{"compound": "bare Ir(111)", "system": "ordered monolayer of C6H6O (R-OH → RO* + ½ H2, R = phenyl), 4.49 molecules per nm², 2 per cell", "method": "r²SCAN+rVV10 on rev-vdW-DF2 geometries", "remark": "this kind of calculation missed its lab check; such changes were mostly too negative", "change in work function on coating [eV]": -1.33}
{"compound": "TiN(100) (clean surface)", "system": "C atom (in C4H10Al; bonded to 2 H, C and Al; one of 2 alike) of the adsorbed product of the step AlEt3 → AlEt2* + Et*, coverage 0.86 per nm²", "method": "RPBE ΔSCF on r²SCAN+rVV10 geometries", "remark": "its lab check passed, but had no case like this; the product may have lower forms", "core-level C 1s binding energy (from the Fermi level, calibrated to one measured line) [eV]": 284.35}
{"compound": "Cu", "space_group": "No. 225", "system": "platinum atoms randomly occupying copper lattice sites, 12.0 per 100 lattice sites", "method": "r²SCAN on PBEsol geometries", "rough share of the projected density of states at the Fermi level (on Cu) [%]": 77, "rough share of the projected density of states at the Fermi level (on Pt) [%]": 23}
{"compound": "α-cristobalite SiO2(101) at a hydroxyl coverage of 4.9 nm⁻² (one OH per silanol Si)", "system": "reaction O-SiH3* + AcOH → O-SiH2(OAc)* + H2 (co-reactant's ligand exchange; following O-H* + SiH3(NiPr2) → O-SiH3* + HNiPr2; the grafted Si is bonded to one O of the surface), 1.63 nm² cell", "method": "r²SCAN+rVV10", "remark": "this method missed its lab check on barriers", "activation barrier (from the adsorbed state) [eV]": 1.02, "transition-state energy (relative to the separated reactants) [eV]": 0.15, "reverse barrier (from the adsorbed products) [eV]": 1.35}
{"compound": "organosilicate glass (SiCOH) with CH3/Si = 1 (Si22C22O33H66 model)", "system": "reaction Si-CH3 + CH3OH → Si-OCH3 + CH4 of one molecule with one Si-CH3 bond, at one 1.86 Å bond picked as typical, with the attacked Si bonded to 2 O and 2 C, and the leaving C to 3 H and 1 Si at angles of 110°, 111° and 112° to the bond, with the molecule beside it, before it reacts", "method": "r²SCAN+rVV10", "remark": "the glass is a bond-switching model", "distance from the attacked Si to the leaving C [Å]": 1.85, "distance from the attacked Si to the molecule's O [Å]": 3.37, "distance from the molecule's O to the transferred H [Å]": 0.97, "distance from the leaving C to the transferred H [Å]": 3.50}
{"compound": "interstitial H near the interface of SiO2 on relaxed Si0.25Ge0.75(001)", "system": "8.7 Å into the Si0.25Ge0.75 from interface 1, bonded to 1 Ge + 1 Si at charge +1, bonded to 1 Si at charge -1, Fermi level at the VBM of Si0.25Ge0.75, against H2 molecules", "method": "DFT-r2SCAN", "remark": "one site in one model; not checked against measurements", "formation energy (charge 0) [eV]": 1.67}
{"compound": "the gas-phase dissociative ionization e⁻ + Zr(NMe2)2(OH) → Zr(NMe2)(OH) + NMe2⁺ (rearranged) + 2 e⁻", "method": "ωB97M-V//ωB97X-D3(BJ)", "remark": "not checked against measurements; a ground state's spin is unsure; spin-contaminated", "thermochemical threshold energy at 0 K [eV]": 9.67}
{"compound": "MoSi2", "space_group": "No. 139", "system": "Re diffusion by exchange with a vacancy, on Mo's site, paired with a vacancy of Mo", "method": "RPBE on r²SCAN geometries", "remark": "not checked against measurements; may not be converged with the cell's size; a structure wasn't relaxed in its final electronic state", "solute-vacancy binding energy (positive if they attract) [eV]": 0.15}
{"compound": "gas-phase dissociation NbF5(PMe3)⁺ (in loosely held pieces) → NbF5⁺ + PMe3", "method": "ωB97M-V//ωB97X-D3(BJ)", "remark": "not checked against measurements", "dissociation energy at 0 K [eV]": 5.74}
{"compound": "polar o-phase (Pca21) Hf0.5Zr0.5O2(001) capacitor with SrO-terminated SrVO3(001) top and bottom electrodes shorted together", "system": "8 cation planes thick, ordered alloy, cubic perovskite SrVO3 strained to fit the film, abrupt single-domain model, polarization counted from cubic fluorite", "method": "r²SCAN+rVV10", "remark": "this method missed its lab check; the electrode is strained by up to 6.8%; sensitive to spin; includes any change in the interface's bonding", "change in the electron barrier on polarization switching (pointing away from the electrode minus toward it) [eV]": -0.73, "effective screening length [Å]": -0.051}
{"compound": "LiNbO3-type LiTaO3", "system": "Pt substituting for Ta", "method": "DFT-r2SCAN", "remark": "the spin is unsure", "unpaired electrons (charge -3)": 0.0, "local moment on the Pt atom (charge +3, in its PAW sphere) [μB]": 0.57, "local moment on the Pt atom (charge +2, in its PAW sphere) [μB]": 0.81, "local moment on the Pt atom (charge +1, in its PAW sphere) [μB]": 0.63, "local moment on the Pt atom (charge 0, in its PAW sphere) [μB]": 0.37, "local moment on the Pt atom (charge -2, in its PAW sphere) [μB]": 0.59}
{"compound": "θ-Al2O3", "system": "N substituting for O next to N substituting for O, charge -1, spin 1/2, on the O site with 3 Al at a mean 1.79 Å and the O site with 3 Al at a mean 1.79 Å, about C2h symmetry, nucleus: Al with 3 O at 1.77 to 1.80 Å and 1 N at 1.78 Å, 1.78 Å from the atom with the most spin, mean of 4 alike", "method": "r²SCAN on HSE06 geometries", "remark": "this charge is never the stable one; the isotropic part lacks core polarization", "isotropic ²⁷Al hyperfine coupling a [MHz]": -22.7, "axial ²⁷Al hyperfine coupling b (A∥ = a + 2b) [MHz]": -0.89}
{"compound": "a-In–Ga–Zn–O with cation ratio In:Ga:Zn = 1:1:2", "system": "O atom (bonded to 4 In; 3.23 Å from the defect) at an O vacancy holding two H (charge +2; as one H on metal and a hydroxyl; the missing O was bonded to 1 Ga and 2 Zn; nearest metals Ga at 1.9 Å, Zn at 2.0 Å, Zn at 2.5 Å, Ga at 3.3 Å and Zn at 3.4 Å)", "method": "HSE06 on r²SCAN geometries", "remark": "such values missed their lab check; a learned potential made the glass", "quadrupole coupling C_Q of ¹⁷O [MHz]": -3.86}
{"compound": "amorphous In-Ga-Zn oxide (In:Ga:Zn = 5:1:3)", "system": "O atom (neighbours Zn at 1.98 Å (which has 4 O), In at 2.19 Å (5 O), In at 2.30 Å (4 O), In at 2.34 Å (6 O); 3.65 Å from the defect) at an O vacancy (charge 0; the missing O was bonded to 2 In and 2 Zn; nearest metals Zn at 1.5 Å, In at 1.9 Å, In at 2.0 Å, Zn at 2.9 Å and Zn at 3.5 Å), 1 eV broadening, energy scale calibrated to ZnO's measured peak", "method": "LAK with a full core hole on r²SCAN geometries", "remark": "not checked against measurements; a learned potential made the glass; the structure isn't a minimum in HSE06", "peak cross-section of the O K-edge absorption (1st of 3 peaks) [Mb]": 0.88, "peak cross-section of the O K-edge absorption (2nd of 3 peaks) [Mb]": 0.82, "peak cross-section of the O K-edge absorption (3rd of 3 peaks) [Mb]": 0.42}
{"compound": "reaction RhCl(CO)2* → RhCl(CO)* + CO* on Al/Rh-terminated RhAl(110) precovered with 5.9 Cl per nm²", "system": "1.01 nm² cell", "method": "harmonic transition-state theory on RPBE//rev-vdW-DF2", "remark": "may be too fast, as any rise to the separated fragments isn't counted", "log10 of the reaction probability per collision from the gas (300 °C, if the layer doesn't block it)": -10.2}
{"compound": "a-HfO2 (6.7 F/nm²)", "system": "C atom (bonded to 3 F and C; one of 2 alike) of intact adsorbed hexafluoroacetylacetone (enol), coverage 0.84 per nm²", "method": "r²SCAN on r²SCAN+rVV10 geometries", "remark": "one small patch, and a learned potential made the glass; the surface is metastable, as it has a lower form; a bond of the surface opens", "Bader charge of C (ground state) [e]": 1.84, "Bader charge of C (with the core hole, counting its charge) [e]": 0.92, "adsorbate's gain of Bader electrons with the core hole (which overstates the charge transfer)": 0.20, "range of the initial-state C 1s shifts over the like atoms (highest less lowest) [eV]": 0.24}